compound	space group	system	functional	result	measured
CaO4Sr	C2/m, no. 12	-	HSE06, on the structure from r2SCAN	high-frequency dielectric constant (HSE06) 3.01	-
GaLa3O6(11-23) surface	R-3, no. 148	-	PBEsol	E_surf 0.8 J/m²	-
Sc3CCl3	I4132	-	r2SCAN	V/N 18 Å³/atom	-
Ga5In2Sb3Te6	F222, no. 22	-	HSE06	calculated band gap 0.9 eV	-
Ga4I8LaTl	I-4, no. 82	-	r2SCAN+rVV10	modulus of rigidity (G) 6 GPa; Young's modulus 16 GPa	-
hafnium dichloride (HfCl2)	P63/mmc, no. 194	-	r2SCAN+rVV10	V/N 21 Å³/atom	-
MnIrP8	C2/c	-	PBEsol	bulk modulus B_0 160 GPa	-
As3Nb4Se	P-6m2, no. 187	-	r2SCAN+rVV10	net magnetization 0.0 Bohr magnetons per atom	-
Nd3O12SrTi4	Pm, no. 6	-	r2SCAN	enthalpy of formation -3.5 eV atom⁻¹	-
SrPt2B2C	I4/mmm	-	anisotropic Eliashberg theory in r2SCAN	anisotropic Migdal–Eliashberg critical temperature T_c calculated with r²SCAN 0.0 K	-
Cs2W3Mo3Se3S3	P-6	-	G₀W₀@r2SCAN (with r2SCAN's spin-orbit coupling added)	calculated E_g^dir (G0W0+SOC) 0.44 eV; calculated G0W0+SOC direct–fundamental gap difference 0.00 eV	-
Rb4Pt3S5	P63/mcm	-	r2SCAN	V/N 27 Å³/atom	-
Al2O6Se	P321, no. 150	-	HSE06	calculated band gap 4.6 eV	-
La2Nb3O9	Imma, no. 74	-	PBEsol	net magnetization 0.0 Bohr magnetons per atom	-
CaMg2Sn2	P-3m1, no. 164	-	r2SCAN+rVV10	plasma frequency ω_p along a 3.69 eV; ω_p (E ∥ b) 3.69 eV; ω_p (E ∥ c) 6.06 eV; maximum plasma frequency over all directions 6.06 eV	-
AgB2LaNa2O6	P21/c, no. 14	-	HSE06	V/N 13 Å³/atom	-
AsCuS2	Pnma, no. 62	-	r2SCAN+rVV10	ρ 4.45 g/cm3; E_compound − E_competing phases 47 meV/atom; atomization energy per atom 3.57 eV atom⁻¹	-
Ba13La2Ti16O48	R3m	-	r2SCAN	V/N 13 Å³/atom	-
KPbSb	Pnma, no. 62	-	r2SCAN+rVV10	net magnetization 0.0 Bohr magnetons per atom	-
Na6Cu3ZrTi2O12	C2/m	-	r2SCAN, with HSE06's ε∞	highest zone-centre phonon wavenumber with the longitudinal-optical (LO) correction 687 cm-1; static birefringence 6.03	-
MgIn2Se4	R-3m	-	r2SCAN+rVV10	ρ 4.98 g/cm3; E_compound − E_competing phases -11 meV/atom; atomization energy per atom 3.47 eV atom⁻¹	-
ilmenite-type lithium metaarsenate	-	-	G₀W₀@r2SCAN (with r2SCAN's spin-orbit coupling added)	calculated E_g^dir (G0W0+SOC) 7.37 eV; calculated G0W0+SOC direct–fundamental gap difference 0.28 eV	-
Mo10PSi5	I422, no. 97	-	r2SCAN	electrical resistivity of a square nanowire 8 nm wide at 300 K (r2SCAN, with any SOC correction) 81.1 μΩ cm; r2SCAN Drude scattering time τ of electrons at 300 K, including any SOC correction 6.1 fs; electrical resistivity due to phonon scattering at 77 K in the Ziman approximation, using r2SCAN with any correction for spin-orbit interaction 8.23 μΩ cm; bare plasma frequency from the r2SCAN functional, after any correction for spin-orbit effects 3.52 eV; r2SCAN phonon-limited temperature coefficient of resistivity α at 300 K with any correction for spin-orbit coupling 0.377 % per K; maximum-to-minimum directional resistivity ratio from r2SCAN with any spin-orbit coupling correction 1.09	-
indium tantalate (InTaO4)	I41md, no. 109	(100)-oriented surface	r2SCAN	E_surf 0.9 J/m²	-
Au2MoO4	C222, no. 21	-	r2SCAN+rVV10	bulk modulus B_0 49 GPa	-
niobium diphosphide (NbP2)	C2/m, no. 12	(20-1)-oriented surface	r2SCAN	E_surf 1.5 J/m²	-
S4SiTl4	Cc, no. 9	-	HSEsol	calculated minimum direct band gap 2.76 eV; calculated band gap with SOC 2.17 eV; ρ 6.59 g/cm3; E_compound − E_competing phases -24 meV/atom	S4SiTl4 (monoclinic): density 6.59 g/cm³ (calculated from lattice parameters, X-ray); S4SiTl4 (phase not stated): band gap 2.2 eV
cadmium polonide (CdPo)	F-43m, no. 216	-	Boltzmann transport at a constant relaxation time (r2SCAN's bands fitted to HSE06's, with spin-orbit coupling)	p-type N_v*K* at 300 K and a carrier density of 10²⁰ cm⁻³ 1.3	-
Ag2O4Zn	C2/m, no. 12	temperature: 300	Boltzmann equation in PET-MAD, on a structure that the potential relaxed and DFT didn't	MLIP-BTE ⟨κ_lat⟩ at 300 K 8.01 W/m-K; κ_ph at 300 K along the most thermally conductive direction, from the BTE using a machine learning potential (MLP) 9.41 W/m-K; lattice thermal conductivity along the least conductive direction at 300 K (BTE, machine-learned potential) 5.59 W/m-K; ratio of largest to smallest principal lattice thermal conductivity at 300 K from the phonon Boltzmann equation with a machine-learnt potential 1.68; mean phonon thermal conductivity κ_ph at 300 K for isotopically pure material (Boltzmann transport, machine-learned force field) 8.06 W/m-K; MLIP-BTE average phonon linewidth normalized by frequency at 300 K 3.10 %	-
Ge2SiSn	I-42d, no. 122	-	r2SCAN	V/N 25 Å³/atom	-
Bi2Cs3Sb5	P41, no. 76	-	HSE06	calculated band gap 1.5 eV	-
Be4PdPt	Pmn21, no. 31	-	r2SCAN	V/N 10 Å³/atom	-